First-principles data

When a neutral O monovacancy (V_O) (3-fold site) in CaHK3O8P2 (space group C2/m) (30-atom cell) is calculated with DFT-HSE06, the average outward relaxation of the first-neighbor shell around the defect is 0.176 Å and the largest displacement of a host atom is 0.213 Å.
We ran DFT-r2SCAN on a neutral Cu monovacancy (V_Cu) (13-fold site) in ordered Hf0.5Ti1.5Cu (space group P4mm) (24-atom cell) and found that its average outward relaxation of the first-neighbor shell around the defect is -0.029 Å and its largest displacement of a host atom is 0.094 Å.
We ran DFT-r2SCAN on a neutral Y-on-Pd antisite defect (Y_Pd) (next to 8 Pd and 4 Y) in LaPd6Y (space group P4/mmm) (32-atom cell) and found that its average outward relaxation of the first-neighbor shell around the defect is 0.070 Å and its largest displacement of a host atom is 0.214 Å.
We ran DFT-r2SCAN on a neutral Zn monovacancy (V_Zn) (site 1 of 3) in CaF8Zn3 (space group Cm) (36-atom cell) and found that its average outward relaxation of the first-neighbor shell around the defect is 0.169 Å and its largest displacement of a host atom is 0.375 Å.
When a neutral Zn-on-Ga antisite defect (Zn_Ga) in GaNOZn (space group Pmc21) (32-atom cell) is calculated with DFT-r2SCAN, the average outward relaxation of the first-neighbor shell around the defect is 0.075 Å and the largest displacement of a host atom is 0.079 Å.
When a neutral S monovacancy (V_S) (site 3 of 4) in Pt4S4Se3Te (space group Pm) (24-atom cell) is calculated with r2SCAN+D3(BJ), the average outward relaxation of the first-neighbor shell around the defect is 0.092 Å and the largest displacement of a host atom is 0.194 Å.
We ran DFT-r2SCAN on a neutral N monovacancy (V_N) (next to 3 In, 2 Sc and 1 Y) in In2N4ScY (space group P2/m) (32-atom cell) and found that its average outward relaxation of the first-neighbor shell around the defect is 0.018 Å and its largest displacement of a host atom is 0.149 Å.
We ran r2SCAN+D3(BJ) on a neutral H monovacancy (V_H) (10-fold site) in H2HfSe (space group R-3m) (32-atom cell) and found that its average outward relaxation of the first-neighbor shell around the defect is -0.072 Å and its largest displacement of a host atom is 0.144 Å.
We ran DFT-PBEsol on a neutral Pt monovacancy (V_Pt) (next to 12 Ni) in CoMn2Ni11Pt2 (space group Pmmm) (32-atom cell) and found that its average outward relaxation of the first-neighbor shell around the defect is -0.063 Å and its largest displacement of a host atom is 0.070 Å.
When a neutral Ti vacancy (next to 6 N) in Ti3CN2 (space group P4/nmm) (48-atom cell) is calculated with DFT-r2SCAN, the average outward relaxation of the first-neighbor shell around the defect is 0.067 Å and the largest displacement of a host atom is 0.088 Å.
We ran DFT-r2SCAN on a neutral O vacancy in quadruple perovskite CaCu3Mn4O12 (space group Im-3) (40-atom cell) and found that its average outward relaxation of the first-neighbor shell around the defect is 0.036 Å and its largest displacement of a host atom is 0.159 Å.
When a neutral Na vacancy in K3NaCu2As2 (space group Pm) (32-atom cell) is calculated with DFT-r2SCAN, the average outward relaxation of the first-neighbor shell around the defect is -0.015 Å and the largest displacement of a host atom is 0.716 Å.
We ran DFT-r2SCAN on a neutral Hf monovacancy (V_Hf) (site 1 of 2) in AuC2Hf4Zn (space group P-6m2) (32-atom cell) and found that its average outward relaxation of the first-neighbor shell around the defect is 0.119 Å and its largest displacement of a host atom is 0.312 Å.
When a neutral Mg-on-Si antisite defect (Mg_Si) in Mg2Si (space group P4/nmm) (24-atom cell) is calculated with DFT-r2SCAN, the average outward relaxation of the first-neighbor shell around the defect is 0.145 Å and the largest displacement of a host atom is 0.263 Å.
When a neutral Sn vacancy (site 1 of 3) in SnSi3 (space group Pm) (24-atom cell) is calculated with DFT-r2SCAN, the average outward relaxation of the first-neighbor shell around the defect is -0.763 Å and the largest displacement of a host atom is 2.473 Å.
We ran DFT-r2SCAN on a neutral Ni monovacancy (v_Ni) in NiV7 (space group Im-3m) (32-atom cell) and found that its average outward relaxation of the first-neighbor shell around the defect is -0.175 Å and its largest displacement of a host atom is 0.175 Å.
When a neutral Si vacancy in TaSi2C3 (space group I-4m2) (30-atom cell) is calculated with DFT-r2SCAN, the average outward relaxation of the first-neighbor shell around the defect is 0.287 Å and the largest displacement of a host atom is 0.406 Å.
We ran DFT-r2SCAN on a neutral Al-on-In antisite (10-fold site) in In5Al (space group Fmmm) (24-atom cell) and found that its average outward relaxation of the first-neighbor shell around the defect is -0.102 Å and its largest displacement of a host atom is 0.125 Å.
When a neutral Fe-on-Pt antisite defect (Fe_Pt) (next to 6 Fe, 2 Ni and 4 Pt) in Fe5NiPt6 (space group Cmmm) (36-atom cell) is calculated with DFT-r2SCAN, the average outward relaxation of the first-neighbor shell around the defect is -0.032 Å and the largest displacement of a host atom is 0.076 Å.
We ran DFT-r2SCAN on a neutral Te monovacancy (V_Te) (site 1 of 2) in InScTe2 (space group R3m) (28-atom cell) and found that its average outward relaxation of the first-neighbor shell around the defect is 0.167 Å and its largest displacement of a host atom is 0.904 Å.
When a neutral La-on-Mg antisite defect (La_Mg) in LaMg2Si2 (space group I4/mmm) (25-atom cell) is calculated with DFT-r2SCAN, the average outward relaxation of the first-neighbor shell around the defect is 0.117 Å and the largest displacement of a host atom is 0.139 Å.
We ran DFT-r2SCAN on a neutral C monovacancy (V_C) (site 3 of 3) in C2OTi3 (space group C2/m) (36-atom cell) and found that its average outward relaxation of the first-neighbor shell around the defect is 0.114 Å and its largest displacement of a host atom is 0.157 Å.
We ran DFT-r2SCAN on a neutral In monovacancy (V_In) (next to 3 As and 1 Sb) in As4Ga3In4Sb3 (space group Cm) (42-atom cell) and found that its average outward relaxation of the first-neighbor shell around the defect is -0.674 Å and its largest displacement of a host atom is 2.444 Å.
We ran DFT-r2SCAN on a neutral Sc monovacancy (V_Sc) (next to 5 As and 1 Se) in As4Sc5Se (space group I4/m) (30-atom cell) and found that its average outward relaxation of the first-neighbor shell around the defect is 0.023 Å and its largest displacement of a host atom is 0.058 Å.